Computed values

CsRhGe in P4/nmm was studied in r²SCAN+rVV10, where its formation energy equals -0.43 eV per atom.